Simulation summary

crystal; symmetry; case; theory; calculated band gap Eg [eV]
InCl3; -; atomically thin sheet; HSE; 5.40
AlBN2; Aem2; -; rev-vdW-DF2; 2.26
KInI3; R3; -; HSE; 1.44
Mg3CuO4; R-3m; -; GGA-PBEsol; 0.00